Relaxed structures from a DFT study of these cases:
- C on O's site with added H near the interface of amorphous HfO2 on amorphous InGa3Zn2O8
- C on O's site near the interface of amorphous HfO2 on amorphous InGa3Zn2O8

They can include metastable forms and reference structures, such as a clean host or a free molecule. Learned potentials proposed many of the starting structures, and made any amorphous part.

A periodic cell (CGa30Hf40In10O159Zn20, charge +4), relaxed in r2SCAN:
260
Lattice="11 0 0 0 11 0 0 0 25.96" pbc="T T T"
Ga 0.87 4.861 0.21
O 0.539 1.279 0.314
Ga 1.799 9.325 0.543
O 4.488 5.733 0.741
O 4.321 10.978 0.656
O 0.594 7.969 0.785
O 3.452 8.459 0.919
Zn 4.741 1.894 0.954
In 9.636 2.461 1.008
O 10.245 5.837 0.958
O 7.651 9.96 1.355
O 1.792 5.518 1.716
O 7.135 5.856 1.686
Zn 7.222 0.838 1.754
Zn 7.046 7.957 1.768
In 9.736 9.837 1.825
O 0.959 10.34 1.905
Ga 1.315 1.293 2.052
O 3.083 2.019 2.095
Zn 5.661 4.579 2.089
Ga 4.505 9.758 2.09
O 6.178 2.616 2.151
O 0.53 3.032 2.301
Ga 0.451 6.78 2.294
O 9.01 7.803 2.32
O 9.285 0.896 2.441
In 3.419 6.789 2.428
Ga 8.842 5.654 2.495
O 8.924 3.76 2.555
Zn 2.541 3.82 2.66
O 5.23 8.064 2.866
O 5.721 0.05 3.033
O 1.627 7.873 3.2
O 4.159 4.881 3.367
O 3.299 10.172 3.435
Zn 3.965 1.021 3.594
Zn 7.56 2.887 3.572
O 10.488 5.832 3.585
Ga 1.472 9.698 3.679
Ga 0.004 4.056 3.769
O 1.103 0.776 4.001
O 10.207 9.658 4.043
O 8.02 6.13 4.234
In 9.996 0.816 4.448
O 1.735 4.291 4.502
In 8.963 7.968 4.478
Ga 6.635 10.616 4.539
Ga 5.399 7.797 4.723
O 3.453 6.967 4.79
O 7.008 8.863 4.829
O 7.905 0.983 4.902
O 10.104 2.963 4.965
O 6.594 3.626 5.021
Ga 3.3 5.091 5.05
O 3.591 2.071 5.137
Ga 7.181 5.247 5.556
O 1.607 9.471 5.566
O 5.758 6.357 5.82
In 1.858 1.241 5.928
Zn 5.147 2.702 5.85
Ga 2.694 8.104 6.018
O 5.795 0.22 6.095
O 4.486 8.698 6.357
O 10.725 0.352 6.487
O 9.627 7.921 6.5
Zn 10.906 9.358 6.471
Ga 7.432 1.187 6.72
Ga 10.35 3.355 6.718
O 3.293 4.922 6.901
O 0.959 2.611 7.243
O 8.145 5.17 7.154
Ga 4.675 10.331 7.21
O 10.723 5.074 7.262
O 3.015 0.126 7.398
O 6.239 2.403 7.415
Zn 1.516 5.511 7.451
Ga 9.458 6.429 7.541
Zn 5.372 7.214 7.465
O 9.002 2.316 7.557
O 1.877 7.486 7.563
O 8.225 10.737 7.638
Ga 9.85 0.589 8.14
O 7.119 7.516 8.396
Ga 7.466 9.306 8.523
In 7.602 3.726 8.592
O 0.192 9.905 8.59
Ga 3.908 4.806 8.707
O 5.714 9.924 8.76
Ga 2.002 10.463 8.786
O 5.739 4.661 8.888
Zn 5.238 2.01 9.022
Zn 1.55 2.669 8.978
O 3.507 3.004 9.046
O 4.356 6.796 9.043
O 10.014 6.956 9.277
Ga 2.596 7.455 9.325
O 2.189 5.559 9.524
O 3.178 9.255 9.489
Ga 10.558 8.673 9.831
O 1.719 0.819 9.945
O 6.952 2.313 9.941
O 8.679 9.235 9.916
O 9.705 1.016 9.972
In 6.358 6.299 9.96
O 4.586 0.805 10.325
O 8.113 4.983 10.372
Ga 4.661 10.023 10.361
O 1.161 8.019 10.63
O 1.192 3.184 10.81
Ga 9.508 6.096 10.848
Ga 8.108 1.414 10.888
Zn 0.244 0.433 11.051
In 3.198 2.106 11.095
Ga 1.863 4.926 11.286
O 3.586 4.143 11.568
O 10.895 5.24 11.715
Ga 8.529 9.669 11.675
O 10.406 9.687 11.738
O 5.523 6.444 11.815
O 7.466 0.072 12.076
O 4.798 9.412 12.056
In 10.642 2.988 12.289
C 8.368 6.983 12.341
O 8.649 2.358 12.353
Ga 4.911 4.875 12.534
Ga 1.226 7.935 12.466
O 7.826 8.193 12.54
Zn 7.903 4.149 12.683
O 2.107 6.266 12.725
O 0.417 1.095 12.897
O 3.252 1.104 12.884
Zn 5.757 8.002 12.946
O 7.941 6.122 13.112
O 6.138 3.7 13.22
Zn 3.638 10.248 13.391
O 1.298 3.644 13.513
O 10.751 7.462 13.493
Zn 10.562 10.443 13.527
O 2.344 8.681 13.786
O 9.664 4.169 13.855
Hf 0.265 5.456 13.916
Hf 7.338 0.921 14.131
Hf 2.03 1.895 14.249
O 4.315 5.284 14.277
O 8.878 10.77 14.516
Hf 3.232 6.927 14.619
O 5.047 7.931 14.717
O 5.73 1.882 15.068
Zn 9.821 7.885 15.141
O 6.216 10.488 15.146
O 0.214 10.267 15.249
O 3.015 10.945 15.232
O 8.537 2.134 15.331
Hf 5.332 3.825 15.289
O 1.69 5.757 15.313
O 3.243 2.891 15.53
O 7.103 4.859 15.72
O 10.106 5.888 15.656
O 0.754 1.754 15.835
Hf 8.981 4.112 15.868
O 8.162 8.124 16.038
Hf 9.966 0.77 16.094
Hf 1.747 9.47 16.171
Hf 4.726 0.562 16.347
Hf 6.216 8.703 16.296
O 2.813 7.695 16.5
O 0.039 8.057 16.755
O 0.013 3.978 16.962
Hf 0.702 6.127 17.107
Hf 1.894 2.945 17.222
O 4.656 9.681 17.233
O 5.288 3.962 17.282
O 5.537 7.124 17.478
O 9.833 10.369 17.55
O 6.038 1.069 17.759
O 9.644 1.831 17.838
O 8.465 4.241 17.785
O 3.535 1.709 17.86
Hf 6.793 5.474 17.912
Hf 8.975 8.505 17.927
O 2.07 10.209 17.875
O 2.197 4.811 17.999
O 7.204 9.491 18.087
Hf 3.738 7.972 18.421
O 1.092 1.8 18.691
O 8.187 6.772 18.694
Hf 5.293 2.739 18.933
Hf 10.143 3.606 18.91
O 10.772 5.708 18.88
O 1.739 7.491 18.969
Hf 10.216 0.444 19.24
Hf 2.729 0.475 19.401
Hf 6.594 10.997 19.449
O 6.198 4.61 19.602
O 3.927 6.35 19.623
O 10.144 8.351 19.578
O 7.019 2.043 19.861
Hf 1.842 5.597 19.947
O 3.58 9.391 19.93
O 4.697 0.924 20.055
O 8.526 10.747 20.139
O 0.866 10.691 20.172
O 0.784 3.907 20.335
O 8.929 4.464 20.277
O 9.922 2.054 20.466
O 4.151 3.42 20.463
Hf 9.481 6.428 20.477
Hf 0.913 8.706 20.552
O 6.265 9.811 21.09
O 2.381 1.578 21.161
Hf 7.625 3.301 21.323
Hf 4.772 5.292 21.258
O 0.439 6.725 21.27
O 8.107 7.667 21.327
Hf 0.589 2.313 21.569
O 2.714 5.615 21.755
Hf 4.435 9.034 21.866
Hf 8.232 9.6 21.89
O 5.347 7.179 22.003
O 2.344 8.419 22.049
O 10.371 9.442 21.974
Hf 4.204 2.006 22.081
O 6.651 4.893 22.094
O 6.221 2.142 22.5
O 9.166 5.69 22.451
O 4.189 10.944 22.519
O 4.24 3.976 22.933
O 8.686 2.846 22.979
Hf 7.292 6.671 22.971
O 0.483 3.5 23.147
Hf 1.666 6.764 23.102
O 0.48 0.944 23.227
O 8.764 10.761 23.529
O 7.343 8.673 23.553
Hf 10.756 10.164 23.807
Hf 9.649 4.402 23.933
O 0.378 8.198 23.979
O 4.302 8.897 24.002
O 3.189 1.71 24.054
Hf 7.095 2.177 24.407
O 3.127 6.358 24.407
O 0.343 5.791 24.521
O 5.819 5.961 24.491
O 6.069 0.287 24.629
Hf 3.933 10.834 24.558
Hf 1.271 2.203 24.677
O 8.542 6.409 24.722
Hf 4.142 4.484 24.829
O 1.916 10.267 24.947
O 8.104 3.812 25.213
Hf 7.525 9.993 25.184
O 5.439 3.003 25.402
Hf 10.205 7.349 25.398
Hf 4.666 7.452 25.366
O 10.707 3.506 25.532
O 2.343 3.823 25.518
O 9.635 9.396 25.553
Zn 7.203 5.397 25.809
O 8.157 1.186 25.88
O 6.301 8.406 25.952

A periodic cell (CGa30Hf40In10O159Zn20, charge +4), relaxed in r2SCAN:
260
Lattice="11 0 0 0 11 0 0 0 25.96" pbc="T T T"
O 6.328 8.421 0.011
Ga 0.857 4.96 0.192
O 0.559 1.435 0.493
Ga 1.823 9.391 0.6
O 4.41 10.965 0.662
O 4.526 5.764 0.77
O 0.595 8.046 0.82
Zn 4.814 1.883 0.932
In 9.624 2.468 1.031
O 10.259 5.895 0.979
O 3.462 8.49 0.952
O 7.7 9.992 1.375
O 1.823 5.626 1.677
O 7.215 5.885 1.717
Zn 7.256 0.865 1.786
Zn 7.129 7.988 1.786
In 9.785 9.893 1.904
O 0.994 10.382 1.984
O 3.163 1.984 2.059
Zn 5.715 4.598 2.068
Ga 4.545 9.807 2.138
Ga 1.375 1.346 2.196
O 6.202 2.647 2.155
Zn 2.653 3.862 2.26
Ga 0.483 6.861 2.319
O 9.117 7.878 2.358
O 9.355 0.926 2.522
Ga 8.93 5.578 2.534
In 3.475 6.82 2.461
O 0.8 3.165 2.637
O 8.916 3.705 2.566
O 5.298 8.118 2.844
O 5.786 0.11 3.066
O 4.09 4.757 3.289
O 1.696 7.902 3.275
O 3.348 10.259 3.482
Zn 4.095 1.132 3.639
Zn 7.53 2.913 3.633
O 10.59 5.844 3.595
Ga 1.527 9.741 3.766
O 1.152 0.796 4.095
Ga 0.278 4.199 4.081
O 8.157 6.083 4.249
O 10.277 9.719 4.182
In 9.034 7.97 4.496
In 10.065 0.919 4.563
Ga 6.731 10.693 4.565
O 3.688 6.858 4.712
Ga 5.53 7.851 4.694
O 7.117 8.935 4.753
O 7.99 1.064 4.977
O 3.658 2.24 5.115
O 6.603 3.657 5.1
Ga 3.525 4.977 5.064
O 10.238 3.119 5.189
O 1.69 4.753 5.206
Ga 7.338 5.218 5.612
O 1.66 9.362 5.64
O 6.064 6.509 5.832
Ga 2.738 7.935 5.872
In 1.975 1.353 5.957
O 5.862 0.258 6.102
Zn 5.086 2.949 6.15
O 4.516 8.69 6.234
O 9.646 7.925 6.512
Zn 10.903 9.404 6.454
O 10.881 0.437 6.615
Ga 7.475 1.21 6.801
O 4.001 4.57 6.85
Ga 10.395 3.346 7.006
Ga 4.678 10.307 7.111
O 1.202 2.817 7.239
Zn 1.571 5.108 7.17
O 8.249 5.142 7.27
O 2.068 7.014 7.315
O 3.063 0.179 7.351
Zn 5.497 7.322 7.412
O 6.295 2.41 7.557
O 9.068 2.248 7.687
O 8.332 10.734 7.673
Ga 8.929 6.808 7.75
O 10.808 4.803 8.126
Ga 9.944 0.522 8.281
O 7.288 7.62 8.412
O 0.194 9.805 8.636
O 5.736 9.962 8.634
Ga 7.516 9.462 8.709
Ga 2.019 10.361 8.665
In 7.685 3.587 8.827
Ga 4.245 4.684 8.768
O 4.525 6.729 8.897
Zn 1.772 2.615 8.991
Zn 5.405 1.602 9.136
Ga 2.68 7.234 9.067
O 3.278 9.093 9.064
O 3.802 2.864 9.157
O 9.822 6.993 9.388
O 6.033 4.702 9.484
O 2.515 5.326 9.497
O 1.866 0.718 9.873
O 7.134 1.884 9.917
Ga 10.313 5.269 9.89
Ga 10.634 8.596 10.02
O 9.907 0.947 10.127
O 8.748 9.392 10.141
In 6.293 6.648 10.178
O 1.344 7.738 10.309
Ga 4.607 9.729 10.286
O 4.695 0.508 10.537
O 8.961 4.14 10.473
O 1.186 3.109 10.757
Ga 8.245 1.084 11.016
O 6.109 8.687 11.037
Zn 0.496 0.302 11.121
In 3.316 1.942 11.085
Ga 1.981 4.831 11.253
O 0.163 5.366 11.524
Ga 7.806 9.164 11.749
O 5.016 6.398 11.773
O 0.18 9.385 11.816
O 3.475 3.903 11.867
O 8.032 6.46 11.91
O 3.547 9.13 11.87
In 10.507 2.923 12.109
Ga 1.826 8.232 12.073
O 7.445 10.869 12.238
Zn 7.972 4.189 12.339
O 8.532 2.132 12.513
C 8.562 7.448 12.499
Ga 4.854 4.815 12.568
Zn 5.087 8.066 12.682
O 2.067 6.448 12.763
O 0.323 1.096 12.897
O 3.154 1.098 12.913
O 6.284 3.885 13.172
O 9.569 7.332 13.288
O 1.065 3.686 13.481
Zn 3.292 10.276 13.48
Zn 10.513 10.335 13.454
O 9.515 4.332 13.606
Hf 0.203 5.503 13.697
O 2.156 8.644 14.05
Hf 7.425 0.98 14.085
Hf 1.932 1.98 14.221
O 4.277 5.262 14.329
O 4.951 7.978 14.563
O 8.887 10.739 14.554
Hf 3.112 6.865 14.67
O 5.75 1.931 14.979
O 1.567 5.674 15.213
O 0.245 10.35 15.214
O 6.177 10.526 15.154
O 2.92 0.087 15.255
O 8.615 2.187 15.301
Hf 5.411 3.879 15.252
Zn 9.631 7.905 15.358
O 3.185 2.927 15.498
O 10.085 5.947 15.51
O 7.113 4.965 15.68
O 0.712 1.826 15.828
Hf 8.995 4.179 15.766
Hf 9.969 0.753 16.067
Hf 1.734 9.455 16.148
Hf 4.702 0.601 16.24
Hf 6.034 8.709 16.18
O 8.032 8.241 16.284
O 0.163 8.065 16.535
O 2.717 7.55 16.573
O 10.948 4.031 16.91
Hf 0.69 6.157 17.032
O 4.43 9.646 16.997
Hf 1.867 2.982 17.176
O 5.31 3.963 17.238
O 5.458 7.102 17.402
O 9.725 10.332 17.528
O 8.458 4.295 17.694
O 5.893 1.06 17.779
O 9.606 1.83 17.828
O 3.465 1.794 17.877
Hf 6.77 5.503 17.881
O 2.003 10.219 17.901
O 2.146 4.84 17.983
Hf 8.575 8.732 18.227
O 6.748 9.493 18.208
Hf 3.707 7.972 18.418
O 1.022 1.842 18.672
O 10.746 5.74 18.846
O 8.076 6.814 18.764
Hf 5.221 2.785 18.917
Hf 10.109 3.621 18.853
O 1.716 7.539 19.032
Hf 10.168 0.461 19.206
Hf 2.634 0.535 19.362
Hf 6.42 0.048 19.519
O 6.156 4.626 19.572
O 3.892 6.345 19.604
O 10.084 8.34 19.569
O 6.959 2.057 19.855
Hf 1.783 5.617 19.932
O 3.718 9.424 19.886
O 8.454 10.56 19.96
O 4.597 0.997 20.097
O 8.88 4.465 20.218
O 0.811 10.714 20.171
O 0.694 3.935 20.356
Hf 9.445 6.428 20.449
O 9.849 2.02 20.473
O 4.091 3.473 20.461
Hf 0.817 8.722 20.543
O 2.292 1.628 21.182
Hf 4.731 5.334 21.239
O 6.239 9.923 21.228
Hf 7.584 3.336 21.303
O 0.385 6.751 21.292
O 8.087 7.706 21.332
Hf 0.506 2.348 21.602
O 2.674 5.661 21.743
Hf 4.392 9.08 21.867
Hf 8.186 9.632 21.925
O 5.318 7.228 22.004
O 2.316 8.472 22.015
O 10.318 9.491 21.989
Hf 4.136 2.051 22.076
O 6.611 4.932 22.068
O 9.114 5.68 22.425
O 6.174 2.192 22.498
O 4.111 10.991 22.539
O 4.198 4.025 22.933
O 8.671 2.881 22.955
Hf 7.273 6.692 22.966
Hf 1.671 6.823 23.095
O 0.478 3.528 23.202
O 0.434 0.997 23.31
O 8.726 10.824 23.54
O 7.366 8.687 23.583
Hf 10.716 10.203 23.814
Hf 9.636 4.441 23.933
O 0.396 8.261 24.002
O 4.275 8.941 24.031
O 3.17 1.775 24.095
Hf 7.096 2.2 24.383
O 3.127 6.392 24.42
O 0.334 5.851 24.513
O 5.82 5.993 24.505
O 6.077 0.321 24.617
Hf 3.93 10.884 24.577
Hf 1.266 2.236 24.749
O 8.568 6.445 24.712
Hf 4.151 4.521 24.824
O 1.909 10.382 25.029
O 8.084 3.854 25.184
Hf 7.524 10.024 25.213
O 5.447 3.034 25.39
Hf 10.208 7.412 25.418
Hf 4.668 7.5 25.39
O 10.694 3.571 25.583
O 2.353 3.87 25.609
O 9.634 9.447 25.552
Zn 7.23 5.456 25.824
O 8.154 1.229 25.907

A periodic cell (CGa30Hf40In10O159Zn20, charge +3, net moment 1 μB), relaxed in r2SCAN:
260
Lattice="11 0 0 0 11 0 0 0 25.96" pbc="T T T"
O 6.333 8.42 0.006
Ga 0.856 4.955 0.19
O 0.57 1.436 0.485
Ga 1.826 9.387 0.597
O 4.4 10.965 0.655
O 4.527 5.762 0.755
O 0.608 8.033 0.803
Zn 4.817 1.882 0.942
O 3.466 8.489 0.941
In 9.634 2.469 1.039
O 10.261 5.889 0.971
O 7.702 9.998 1.367
O 1.827 5.618 1.671
O 7.209 5.885 1.715
Zn 7.265 0.87 1.788
Zn 7.128 7.992 1.791
In 9.784 9.892 1.909
O 0.996 10.38 1.969
O 3.164 1.986 2.06
O 6.214 2.643 2.147
Zn 5.726 4.592 2.086
Ga 4.544 9.808 2.136
Ga 1.379 1.342 2.195
Zn 2.651 3.86 2.286
Ga 0.487 6.856 2.311
O 9.113 7.87 2.344
O 9.354 0.929 2.517
Ga 8.925 5.581 2.536
In 3.476 6.82 2.459
O 0.792 3.165 2.627
O 8.911 3.71 2.559
O 5.3 8.118 2.835
O 5.782 0.105 3.058
O 4.098 4.765 3.282
O 1.699 7.902 3.254
O 3.339 10.253 3.472
Zn 4.086 1.119 3.649
Zn 7.544 2.894 3.645
O 10.589 5.846 3.587
Ga 1.514 9.737 3.764
O 1.156 0.795 4.084
Ga 0.278 4.2 4.081
O 10.289 9.715 4.145
O 8.156 6.087 4.246
In 9.051 7.967 4.497
In 10.07 0.914 4.569
Ga 6.734 10.694 4.558
O 3.687 6.866 4.707
Ga 5.535 7.853 4.69
O 7.127 8.934 4.734
O 7.988 1.076 4.963
O 3.655 2.241 5.111
O 6.588 3.665 5.081
Ga 3.536 4.984 5.064
O 10.232 3.127 5.186
O 1.698 4.759 5.189
Ga 7.337 5.217 5.609
O 1.655 9.353 5.634
O 6.055 6.503 5.824
Ga 2.746 7.939 5.881
In 1.969 1.358 5.962
O 5.868 0.259 6.094
Zn 5.085 2.946 6.149
O 4.524 8.695 6.233
O 9.664 7.918 6.511
Zn 10.922 9.396 6.502
O 10.888 0.437 6.61
Ga 7.479 1.214 6.797
O 3.996 4.565 6.85
Ga 10.386 3.37 7.006
Ga 4.686 10.314 7.113
O 1.2 2.842 7.236
Zn 1.58 5.099 7.167
O 8.245 5.138 7.266
O 2.075 7.011 7.319
O 3.066 0.18 7.354
Zn 5.511 7.331 7.409
O 6.296 2.411 7.556
O 9.072 2.256 7.69
O 8.344 10.742 7.666
Ga 8.937 6.803 7.752
O 10.8 4.83 8.126
Ga 9.95 0.542 8.286
O 7.292 7.631 8.399
O 0.199 9.806 8.641
O 5.743 9.986 8.641
Ga 7.524 9.472 8.705
Ga 2.028 10.357 8.672
In 7.686 3.587 8.836
Ga 4.249 4.674 8.767
O 4.533 6.72 8.887
Zn 1.775 2.589 8.984
Zn 5.411 1.587 9.137
Ga 2.689 7.23 9.072
O 3.29 9.089 9.077
O 3.802 2.851 9.159
O 9.803 6.997 9.409
O 6.026 4.682 9.513
O 2.524 5.323 9.5
O 1.881 0.707 9.893
O 7.143 1.873 9.915
Ga 10.308 5.273 9.896
Ga 10.636 8.595 10.025
O 9.911 0.959 10.147
O 8.748 9.408 10.149
In 6.295 6.642 10.172
O 1.349 7.737 10.312
Ga 4.616 9.732 10.294
O 8.977 4.121 10.501
O 4.718 0.508 10.569
O 1.181 3.103 10.748
Ga 8.239 1.067 11.025
O 6.108 8.681 11.048
Zn 0.497 0.295 11.128
In 3.325 1.936 11.089
Ga 1.975 4.811 11.235
O 0.172 5.374 11.528
O 5.002 6.4 11.769
Ga 7.807 9.155 11.75
O 0.186 9.383 11.833
O 3.461 3.897 11.886
O 3.545 9.133 11.886
O 8.03 6.452 11.954
In 10.488 2.919 12.082
Ga 1.826 8.237 12.075
Zn 7.963 4.185 12.347
O 7.44 10.857 12.257
O 8.507 2.125 12.528
C 8.565 7.446 12.52
Ga 4.845 4.819 12.563
Zn 5.084 8.064 12.686
O 2.057 6.468 12.791
O 0.314 1.103 12.908
O 3.152 1.104 12.927
O 6.272 3.889 13.182
O 9.581 7.338 13.304
O 1.054 3.685 13.477
Zn 3.292 10.283 13.487
Zn 10.505 10.339 13.458
O 9.509 4.332 13.614
Hf 0.204 5.5 13.694
Hf 7.423 0.981 14.086
O 2.167 8.657 14.081
Hf 1.918 1.989 14.214
O 4.271 5.262 14.331
O 4.955 7.963 14.572
O 8.881 10.741 14.57
Hf 3.106 6.865 14.674
O 5.743 1.927 14.983
Hf 5.401 3.877 15.247
O 1.565 5.667 15.219
O 0.237 10.351 15.222
O 6.167 10.518 15.158
O 2.917 0.09 15.272
O 8.611 2.191 15.309
Zn 9.635 7.909 15.344
O 3.176 2.936 15.501
O 10.085 5.947 15.517
O 7.106 4.966 15.682
O 0.709 1.827 15.831
Hf 8.99 4.184 15.76
Hf 9.965 0.759 16.07
Hf 1.726 9.453 16.147
Hf 4.701 0.591 16.24
Hf 6.033 8.701 16.178
O 8.034 8.233 16.276
O 0.15 8.067 16.549
O 2.705 7.545 16.584
O 10.946 4.029 16.914
Hf 0.687 6.158 17.03
O 4.437 9.637 17.008
Hf 1.866 2.981 17.175
O 5.309 3.961 17.238
O 5.457 7.102 17.41
O 9.725 10.336 17.533
O 8.456 4.295 17.693
O 5.891 1.056 17.781
O 9.6 1.831 17.834
O 3.463 1.796 17.882
Hf 6.767 5.499 17.878
O 2.015 10.208 17.908
O 2.144 4.838 17.985
Hf 8.585 8.723 18.213
O 6.764 9.494 18.209
Hf 3.703 7.976 18.417
O 1.02 1.832 18.672
O 10.745 5.742 18.846
O 8.078 6.811 18.76
Hf 5.219 2.783 18.915
Hf 10.105 3.622 18.851
O 1.713 7.542 19.04
Hf 10.17 0.462 19.209
Hf 2.635 0.531 19.362
Hf 6.426 0.048 19.52
O 6.152 4.626 19.57
O 3.888 6.345 19.605
O 10.082 8.342 19.569
O 6.96 2.059 19.852
Hf 1.781 5.619 19.93
O 3.718 9.423 19.89
O 8.456 10.574 19.973
O 4.6 0.995 20.097
O 8.877 4.466 20.216
O 0.812 10.713 20.174
O 0.694 3.933 20.351
Hf 9.444 6.428 20.447
O 9.848 2.023 20.474
O 4.091 3.47 20.461
Hf 0.816 8.721 20.547
O 2.294 1.629 21.181
Hf 4.729 5.332 21.238
O 6.24 9.919 21.226
Hf 7.585 3.334 21.304
O 0.383 6.749 21.292
O 8.087 7.704 21.329
Hf 0.507 2.347 21.599
O 2.671 5.655 21.742
Hf 4.394 9.078 21.867
Hf 8.188 9.631 21.924
O 5.318 7.226 22
O 2.316 8.469 22.015
O 10.32 9.487 21.988
Hf 4.137 2.05 22.077
O 6.612 4.931 22.064
O 9.113 5.678 22.421
O 6.176 2.188 22.494
O 4.113 10.989 22.535
O 4.202 4.025 22.933
O 8.672 2.879 22.953
Hf 7.273 6.691 22.965
Hf 1.67 6.818 23.096
O 0.475 3.529 23.195
O 0.433 0.996 23.303
O 8.73 10.821 23.535
O 7.368 8.685 23.58
Hf 10.721 10.199 23.816
Hf 9.632 4.442 23.933
O 0.393 8.255 23.995
O 4.279 8.94 24.027
O 3.168 1.77 24.088
Hf 7.095 2.2 24.385
O 3.13 6.396 24.413
O 0.332 5.846 24.507
O 5.823 5.995 24.496
O 6.077 0.318 24.613
Hf 3.927 10.882 24.576
Hf 1.265 2.237 24.742
O 8.568 6.441 24.708
Hf 4.153 4.522 24.828
O 1.906 10.371 25.016
O 8.075 3.859 25.174
Hf 7.527 10.027 25.212
O 5.442 3.029 25.384
Hf 10.208 7.41 25.418
Hf 4.673 7.5 25.39
O 9.637 9.444 25.545
O 10.69 3.567 25.576
O 2.349 3.872 25.587
Zn 7.226 5.459 25.825
O 8.162 1.231 25.894
